First-principles data

[LDA] Na4IrO4 [I4/m], -1.2% uniaxial strain along [110]: magnetization M = 0.28 μB/atom
[PBE+U] Sr3Co2O5 [Immm, orthorhombic]: magnetization M = 0.00 μB/atom
[PBEsol] Ti3PtSi4 [Pm, monoclinic], +2% biaxial strain in the (001) plane: mean atomic volume = 14.6 Å³/atom
[r²SCAN] Ca2NiB2O6 [P2_1/c, monoclinic]: maximum site-projected spin moment = 1.660 μ_B
[LDA] HfFe [P-6m2, hexagonal]: near-Fermi-level density of states (DOS, window half-width ≈ 0.4 eV) = 1.096 states/eV per atom, maximum site-projected spin moment = 1.114 μ_B
[GW (G0W0 from PBE)] HP3-silicon disulfide, -1.5% biaxial strain in the (001) plane: theoretical bandgap = 3.97 eV
[revPBE+D3(BJ)] aluminum nitride, +2% uniaxial strain along [11-20]: conduction-band effective mass = 0.36 m_e
[PBE] GeSi2 [I-4m2, tetragonal]: hole conductivity effective mass (directional harmonic mean) = 0.170 m_e